DFT results

Q: What does DFT-r2SCAN give for an O atom (bonded to 1 In, 1 Ga and 1 Zn; 3.32 Å from the defect) at an O vacancy (charge +2; the missing O was bonded to 2 Ga and 1 Zn; nearest metals Ga at 2.1 Å, Zn at 2.2 Å, Ga at 2.6 Å, Zn at 3.0 Å and In at 3.2 Å) in am-InGaZnO4 (remark: such values missed their lab check; a learned potential made the glass)?
A: The NQCC C_Q for ¹⁷O is 5.44 MHz and the η_Q is 0.89.